Formula	Case	Theory	Remark	Result
amorphous Al2O3 with 7.2×10¹⁴ OH/cm²	reaction Mo(CO)6 → Mo(CO)5* + CO at a full inhibitor layer of methanesulfonic acid (bound by MeSO3H + OH* → CH3SO3* + H2O; 3.6 per nm²), in-plane cell area 1.11 nm²	HSE06-D3(BJ)//r2SCAN+rVV10	not checked against measurements; an unconfirmed saddle; one patch of a glass that a learned potential made; the slab has a lower form	TS energy relative to separated reactants 2.41 eV; barrier height measured from the adsorbed state 2.96 eV
amorphous SiO2 with 4.1×10¹⁴ OH/cm²	reaction O-H* + Ru(cymene)(chd) → O-Ru(chd)(cymene·H)* (Ru(cymene)(chd) = (1,3-cyclohexadiene)(p-cymene)ruthenium) at a full inhibitor layer of acetic acid (bound by AcOH + OH* → C2H3O2* + H2O; 3.4 per nm²), in-plane cell area 1.45 nm²	HSE06-D3(BJ)//r2SCAN+rVV10	not checked against measurements; an unconfirmed saddle; one patch of a glass that a learned potential made; the slab has a lower form	TS energy relative to separated reactants 2.32 eV; barrier height measured from the adsorbed state 3.24 eV; ΔETS, inhibited minus uninhibited surface, each at its best site 1.96 eV
bare Ru(0001)	reaction Hf(OtBu)4 → Hf(OtBu)3* + OtBu* (Hf(OtBu)4 = tetrakis(tert-butoxo)hafnium) at a full inhibitor layer of (dimethylamino)trimethylsilane (bound by SiMe3(NMe2) → SiC5H14N* + ½ H2; 1.9 per nm²), less one molecule per cell,, 1.57 nm² cell	r2SCAN+rVV10	not checked against measurements; an unconfirmed saddle	TS energy relative to separated reactants 0.00 eV; barrier height measured from the adsorbed state 1.24 eV; ΔETS, inhibited minus uninhibited surface, each at its best site 2.45 eV
clean W(110)	reaction Hf(OtBu)4 → Hf(OtBu)3* + OtBu* (Hf(OtBu)4 = tetrakis(tert-butoxo)hafnium) at a full inhibitor layer of butylphosphonic acid (bound by BuPO3H2 → PC4H10O3* + ½ H2; 5.4 per nm²), in-plane cell area 1.48 nm²	rev-vdW-DF2//r2SCAN+rVV10	not checked against measurements; a structure isn't fully relaxed; a surface atom is drawn up, over an unknown barrier; the top may be a constrained point on the way into the layer	TS energy relative to separated reactants 9.12 eV; ΔETS, inhibited minus uninhibited surface, each at its best site 11.36 eV